Calculated properties

At the DFT-PBEsol level, a S atom occupying an O lattice site (S_O) (site 5 of 7) in BaV2P4O14 [P-1, No. 2] (1 in 28) shows an energy of substitution of 3.3 eV.
At the PET-OMat-S+D3(BJ) (machine-learned potential) level, a P atom occupying a Te lattice site (P_Te) (next to 2 Cd and 2 Zn) in ordered Cd0.6Zn0.4Se0.2Te0.8 [F222, No. 22] (1 in 12) shows an energy of substitution of 0.9 eV.
At the DFT-PBEsol level, Zr substituting for La in LaNiO6At [P312] (1 in 6) shows an energy of substitution of -0.1 eV.
At the hybrid DFT (HSE06) level, a Sr atom occupying a Ca lattice site (Sr_Ca) in Ca2NI [P6_3/mmc, No. 194] (1 in 16) (remark: doubtful: it includes the strain energy of another functional's geometry) shows an energy of substitution of 0.3 eV.